According to r²SCAN+rVV10, a Cl atom (in Cl3W; bonded to W) of reacted WCl6 (split into Cl3W (on Si and Ti) and 3 × Cl (on Ti)) on bare C54-TiSi2(001) (coverage 0.64 per nm²) (remark: the thin slab distorts; the surface is metastable, as it has a lower form; other products may be lower) has a bond length Cl-W of 2.32 Å and a height above the adsorbate-free surface's top heavy atom of 4.0 Å.
At the r²SCAN+rVV10 level, a Cl atom (in a molecule with no bond to the surface; bonded to W; one of 6 alike) of intact adsorbed WCl6 on SiO2 (amorphous, 4.1 surface OH per nm²) (coverage 0.69 × 10¹⁴ cm⁻²) (remark: one small patch, and a learned potential made the glass; the surface is metastable, as it has a lower form) shows a bond length Cl-W of 2.29 Å and a height above the adsorbate-free surface's top heavy atom of 0.6 Å.
At the r²SCAN+rVV10 level, a Cl atom (in Cl3OW; bonded to W, and to 2 Mo of the surface) of reacted WOCl4 (split into Cl3OW (on Mo) and Cl (on Mo)) on clean Mo(110) (coverage 0.89 × 10¹⁴ cm⁻²) (remark: other products may be lower) shows a bond length Cl-W of 2.46 Å, a shortest bond length Cl-Mo (to the surface) of 2.58 Å, a longest bond length Cl-Mo (to the surface) of 2.71 Å and a height above the adsorbate-free surface's top heavy atom of 2.2 Å.